First-principles data

* NH₃ on Ge(110) terminated by one H atom per surface Ge atom, coverage 0.74 per nm², intact: r2SCAN+rVV10 distortion energy of the surface on adsorption 0.01 eV, adsorbate preparation energy 0.00 eV, adsorbate-slab interaction energy, excluding deformation energies -0.17 eV, nonlocal dispersion contribution to the adsorption energy -0.08 eV, zero-point energy change upon adsorption (ΔZPE) 0.03 eV, ω_max of the adsorbate (harmonic) 3585 1/cm
* adsorbed CH₄ on a hydroxylated rutile SnO₂(110) slab with 4.7 terminal OH and 4.7 bridging OH per square nanometre, coverage 0.78 per nm², intact: r2SCAN+rVV10 distortion energy of the surface on adsorption 0.00 eV, adsorbate preparation energy 0.00 eV, adsorbate-slab interaction energy, excluding deformation energies -0.17 eV, nonlocal dispersion contribution to the adsorption energy -0.11 eV, zero-point energy change upon adsorption (ΔZPE) 0.03 eV, ω_max of the adsorbate (harmonic) 3144 1/cm
* TiCl4 adsorbed on AlN(0001), with three F for every four top Al atoms, coverage 1.00 per nm², intact: r2SCAN+rVV10 (remark: the slab has an unscreened polarization field; a bond of the surface opens) distortion energy of the surface on adsorption 1.56 eV, adsorbate preparation energy 1.60 eV, adsorbate-slab interaction energy, excluding deformation energies -5.91 eV, nonlocal dispersion contribution to the adsorption energy -0.48 eV, zero-point energy change upon adsorption (ΔZPE) 0.04 eV, ω_max of the adsorbate (harmonic) 492 1/cm
* NO adsorbed on bare Cu(111), coverage 1.14 per nm², intact: r2SCAN+rVV10 distortion energy of the surface on adsorption 0.07 eV, adsorbate preparation energy 0.14 eV, adsorbate-slab interaction energy, excluding deformation energies -1.50 eV, nonlocal dispersion contribution to the adsorption energy -0.16 eV, zero-point energy change upon adsorption (ΔZPE) 0.04 eV, ω_max of the adsorbate (harmonic) 1487 1/cm
* WCl₅ adsorbed on hydroxylated m-HfO₂(1̄11), 2.3 terminal + 2.3 bridging OH nm⁻², coverage 0.76 per nm², intact: r2SCAN+rVV10 (remark: at best metastable, as a reacted form is lower in r2SCAN+rVV10; a bond of the surface opens) distortion energy of the surface on adsorption 3.84 eV, adsorbate preparation energy 2.04 eV, adsorbate-slab interaction energy, excluding deformation energies -9.11 eV, nonlocal dispersion contribution to the adsorption energy -0.58 eV, zero-point energy change upon adsorption (ΔZPE) 0.03 eV, ω_max of the adsorbate (harmonic) 389 1/cm
* EtNH2 adsorbed on amorphous SiO2 with 4.1 OH per nm², coverage 0.69 per nm², intact: r2SCAN+rVV10 (remark: one small patch, and a learned potential made the glass; the surface is metastable, as it has a lower form) distortion energy of the surface on adsorption 0.38 eV, adsorbate preparation energy 0.01 eV, adsorbate-slab interaction energy, excluding deformation energies -1.51 eV, nonlocal dispersion contribution to the adsorption energy -0.26 eV
* AlMeCl2 adsorbed on Si(100)-(2×1), with one OH and one H on each dimer, and every OH on the same side of the row, coverage 0.85 per nm², intact: r2SCAN+rVV10 distortion energy of the surface on adsorption 0.32 eV, adsorbate preparation energy 0.43 eV, adsorbate-slab interaction energy, excluding deformation energies -2.57 eV, nonlocal dispersion contribution to the adsorption energy -0.33 eV
* MeSH adsorbed on Co(0001), with a full layer of H in fcc hollows, coverage 1.19 per nm², intact: r2SCAN+rVV10 distortion energy of the surface on adsorption 0.01 eV, adsorbate preparation energy 0.00 eV, adsorbate-slab interaction energy, excluding deformation energies -0.32 eV, nonlocal dispersion contribution to the adsorption energy -0.21 eV, zero-point energy change upon adsorption (ΔZPE) 0.02 eV, ω_max of the adsorbate (harmonic) 3136 1/cm
* CF₄ adsorbed on amorphous Si₃N₄ with 4.3 NH₂ and 4.3 NH per nm², coverage 0.86 per nm², intact: r2SCAN+rVV10 (remark: one small patch, and a learned potential made the glass; the surface is metastable, as it has a lower form) distortion energy of the surface on adsorption -0.01 eV, adsorbate preparation energy 0.01 eV, adsorbate-slab interaction energy, excluding deformation energies -0.31 eV, nonlocal dispersion contribution to the adsorption energy -0.22 eV, zero-point energy change upon adsorption (ΔZPE) 0.02 eV, ω_max of the adsorbate (harmonic) 1262 1/cm
* AlMe3 adsorbed on bare amorphous Al2O3, coverage 0.90 per nm², intact: r2SCAN+rVV10 (remark: one small patch, and a learned potential made the glass; at best metastable, as a reacted form is lower in r2SCAN+rVV10) distortion energy of the surface on adsorption 0.80 eV, adsorbate preparation energy 1.46 eV, adsorbate-slab interaction energy, excluding deformation energies -4.87 eV, nonlocal dispersion contribution to the adsorption energy -0.26 eV
* SiCl₄ at the H-terminated 4H-SiC(0001) surface, one H atom per topmost Si, coverage 1.02 per nm², intact: r2SCAN+rVV10 distortion energy of the surface on adsorption 0.00 eV, adsorbate preparation energy 0.00 eV, adsorbate-slab interaction energy, excluding deformation energies -0.28 eV, nonlocal dispersion contribution to the adsorption energy -0.24 eV, zero-point energy change upon adsorption (ΔZPE) 0.01 eV, ω_max of the adsorbate (harmonic) 617 1/cm
* PH₃ adsorbate on the clean (110) surface of tungsten, coverage 0.88 per nm², intact: r2SCAN+rVV10 (remark: at best metastable, as a reacted form is lower in r2SCAN+rVV10) distortion energy of the surface on adsorption 0.07 eV, adsorbate preparation energy 0.03 eV, adsorbate-slab interaction energy, excluding deformation energies -1.67 eV, nonlocal dispersion contribution to the adsorption energy -0.23 eV, zero-point energy change upon adsorption (ΔZPE) 0.08 eV, ω_max of the adsorbate (harmonic) 2388 1/cm
* CO adsorbate on the clean (0001) surface of titanium, coverage 0.84 per nm², intact: r2SCAN+rVV10 (remark: the slab's magnetism is unchecked; the slab's magnetism is probably much exaggerated) distortion energy of the surface on adsorption 0.30 eV, adsorbate preparation energy 2.17 eV, adsorbate-slab interaction energy, excluding deformation energies -6.00 eV, nonlocal dispersion contribution to the adsorption energy -0.18 eV, zero-point energy change upon adsorption (ΔZPE) 0.06 eV, ω_max of the adsorbate (harmonic) 1064 1/cm
* CF₂ on the TiN(111) surface with a full monolayer of O substituting for the next N layer, coverage 1.08 per nm², intact: r2SCAN+rVV10 (remark: an idealized termination) distortion energy of the surface on adsorption 0.72 eV, adsorbate preparation energy 0.08 eV, adsorbate-slab interaction energy, excluding deformation energies -1.63 eV, nonlocal dispersion contribution to the adsorption energy -0.22 eV, zero-point energy change upon adsorption (ΔZPE) 0.12 eV, ω_max of the adsorbate (harmonic) 1165 1/cm
* SiMe3(NHSiMe3) adsorbed on Mo(110), with half a layer of O in threefold hollows (2×1), coverage 0.89 per nm², intact: r2SCAN+rVV10 distortion energy of the surface on adsorption 0.01 eV, adsorbate preparation energy 0.06 eV, adsorbate-slab interaction energy, excluding deformation energies -0.98 eV, nonlocal dispersion contribution to the adsorption energy -0.68 eV
* PCl₃ on Ru(0001) with every fcc hollow filled by H, coverage 0.99 per nm², intact: r2SCAN+rVV10 distortion energy of the surface on adsorption 0.89 eV, adsorbate preparation energy 0.01 eV, adsorbate-slab interaction energy, excluding deformation energies -1.70 eV, nonlocal dispersion contribution to the adsorption energy -0.45 eV, zero-point energy change upon adsorption (ΔZPE) 0.04 eV, ω_max of the adsorbate (harmonic) 506 1/cm
* SiMe2Cl2 adsorbed on bare C54-TiSi2(001), coverage 0.64 per nm², intact: r2SCAN+rVV10 (remark: the thin slab distorts; the surface is metastable, as it has a lower form; at best metastable, as a reacted form is lower in r2SCAN+rVV10) distortion energy of the surface on adsorption 0.07 eV, adsorbate preparation energy 0.11 eV, adsorbate-slab interaction energy, excluding deformation energies -1.08 eV, nonlocal dispersion contribution to the adsorption energy -0.42 eV
* CF₄ on Cl-terminated Si₀.₅Ge₀.₅(100)-(2×1), with one Cl per dimer atom, coverage 0.82 per nm², intact: r2SCAN+rVV10 (remark: one random arrangement of the alloy) distortion energy of the surface on adsorption 0.00 eV, adsorbate preparation energy 0.00 eV, adsorbate-slab interaction energy, excluding deformation energies -0.16 eV, nonlocal dispersion contribution to the adsorption energy -0.11 eV, zero-point energy change upon adsorption (ΔZPE) 0.01 eV, ω_max of the adsorbate (harmonic) 1240 1/cm
* AlMe2Cl on the clean (111) surface of rhodium, coverage 1.01 per nm², intact: r2SCAN+rVV10 (remark: partly dissociated, with a bond stretched by over 18%; at best metastable, as a reacted form is lower in r2SCAN+rVV10) distortion energy of the surface on adsorption 0.22 eV, adsorbate preparation energy 2.74 eV, adsorbate-slab interaction energy, excluding deformation energies -5.43 eV, nonlocal dispersion contribution to the adsorption energy -0.57 eV
* C2H5SH(ads) on clean Pt(111), coverage 0.94 per nm², intact: r2SCAN+rVV10 distortion energy of the surface on adsorption 0.09 eV, adsorbate preparation energy 0.05 eV, adsorbate-slab interaction energy, excluding deformation energies -1.86 eV, nonlocal dispersion contribution to the adsorption energy -0.42 eV
* WCl5 adsorbed on a free monolayer of MoS2, coverage 0.72 per nm², intact: r2SCAN+rVV10 distortion energy of the surface on adsorption 0.00 eV, adsorbate preparation energy 0.00 eV, adsorbate-slab interaction energy, excluding deformation energies -0.47 eV, nonlocal dispersion contribution to the adsorption energy -0.36 eV, zero-point energy change upon adsorption (ΔZPE) 0.01 eV, ω_max of the adsorbate (harmonic) 420 1/cm
* HF on the hydroxylated (1̄11) facet of monoclinic-phase ZrO₂ bearing 4.5 bridging OH nm⁻², coverage 0.75 per nm², intact: r2SCAN+rVV10 (remark: at best metastable, as a reacted form is lower in r2SCAN+rVV10) distortion energy of the surface on adsorption 0.52 eV, adsorbate preparation energy 0.54 eV, adsorbate-slab interaction energy, excluding deformation energies -2.05 eV, nonlocal dispersion contribution to the adsorption energy -0.11 eV, zero-point energy change upon adsorption (ΔZPE) 0.05 eV, ω_max of the adsorbate (harmonic) 1492 1/cm
* AlMe2Cl adsorbed on a free sheet of graphene, coverage 0.77 per nm², intact: r2SCAN+rVV10 distortion energy of the surface on adsorption 0.00 eV, adsorbate preparation energy 0.03 eV, adsorbate-slab interaction energy, excluding deformation energies -0.53 eV, nonlocal dispersion contribution to the adsorption energy -0.29 eV
* InMe3 adsorbed on bare rutile TiO2(110), coverage 0.87 per nm², intact: r2SCAN+rVV10 (remark: at best metastable, as a reacted form is lower in r2SCAN+rVV10) distortion energy of the surface on adsorption 0.16 eV, adsorbate preparation energy 0.16 eV, adsorbate-slab interaction energy, excluding deformation energies -1.37 eV, nonlocal dispersion contribution to the adsorption energy -0.46 eV
* SiF₄ on clean MgO(100), coverage 0.71 per nm², intact: r2SCAN+rVV10 distortion energy of the surface on adsorption 0.77 eV, adsorbate preparation energy 3.74 eV, adsorbate-slab interaction energy, excluding deformation energies -6.45 eV, nonlocal dispersion contribution to the adsorption energy -0.29 eV, zero-point energy change upon adsorption (ΔZPE) 0.03 eV, ω_max of the adsorbate (harmonic) 901 1/cm
* AsH₃ adsorbate on hydroxylated hexagonal wurtzite ZnO(101̄0) with surface densities of 3.0 nm⁻² terminal OH, 3.0 nm⁻² bridging OH and 3.0 nm⁻² H₂O, coverage 0.75 per nm², intact: r2SCAN+rVV10 distortion energy of the surface on adsorption 0.01 eV, adsorbate preparation energy 0.00 eV, adsorbate-slab interaction energy, excluding deformation energies -0.35 eV, nonlocal dispersion contribution to the adsorption energy -0.18 eV, zero-point energy change upon adsorption (ΔZPE) 0.04 eV, ω_max of the adsorbate (harmonic) 2220 1/cm
* (3-aminopropyl)triethoxysilane adsorbed on amorphous Si2N2O with 1.7 NH2, 3.4 OH and 3.4 NH per nm², coverage 0.85 per nm², intact: r2SCAN+rVV10 (remark: one small patch, and a learned potential made the glass; the surface is metastable, as it has a lower form) distortion energy of the surface on adsorption 0.52 eV, adsorbate preparation energy 0.10 eV, adsorbate-slab interaction energy, excluding deformation energies -2.12 eV, nonlocal dispersion contribution to the adsorption energy -0.65 eV
* SiMe3Cl adsorbed on bare bixbyite Y2O3(111), coverage 0.52 per nm², intact: r2SCAN+rVV10 (remark: at best metastable, as a reacted form is lower in r2SCAN+rVV10) distortion energy of the surface on adsorption 0.08 eV, adsorbate preparation energy 0.14 eV, adsorbate-slab interaction energy, excluding deformation energies -1.30 eV, nonlocal dispersion contribution to the adsorption energy -0.35 eV
* HF adsorbate on the clean (111) surface of aluminum, coverage 0.91 per nm², intact: r2SCAN+rVV10 distortion energy of the surface on adsorption 0.00 eV, adsorbate preparation energy 0.01 eV, adsorbate-slab interaction energy, excluding deformation energies -0.18 eV, nonlocal dispersion contribution to the adsorption energy -0.04 eV, zero-point energy change upon adsorption (ΔZPE) 0.01 eV, ω_max of the adsorbate (harmonic) 3758 1/cm
* H₂O₂ adsorbate on a bare β-Ga₂O₃(010) slab, coverage 0.73 per nm², intact: r2SCAN+rVV10 (remark: the surface is metastable, as it has a lower form; at best metastable, as a reacted form is lower in r2SCAN+rVV10) distortion energy of the surface on adsorption 0.41 eV, adsorbate preparation energy 0.19 eV, adsorbate-slab interaction energy, excluding deformation energies -3.01 eV, nonlocal dispersion contribution to the adsorption energy -0.21 eV, zero-point energy change upon adsorption (ΔZPE) 0.06 eV, ω_max of the adsorbate (harmonic) 2750 1/cm
* N₂O on pristine cubic (bixbyite) In₂O₃(111), coverage 0.56 per nm², intact: r2SCAN+rVV10 distortion energy of the surface on adsorption 0.02 eV, adsorbate preparation energy 0.01 eV, adsorbate-slab interaction energy, excluding deformation energies -0.51 eV, nonlocal dispersion contribution to the adsorption energy -0.16 eV, zero-point energy change upon adsorption (ΔZPE) 0.02 eV, ω_max of the adsorbate (harmonic) 2353 1/cm
* acetic acid adsorbed on amorphous InGaZnO4 with 6.9 OH per nm², coverage 0.86 per nm², intact: r2SCAN+rVV10 (remark: one small patch, and a learned potential made the glass; the surface is metastable, as it has a lower form) distortion energy of the surface on adsorption 0.41 eV, adsorbate preparation energy 0.37 eV, adsorbate-slab interaction energy, excluding deformation energies -2.17 eV, nonlocal dispersion contribution to the adsorption energy -0.35 eV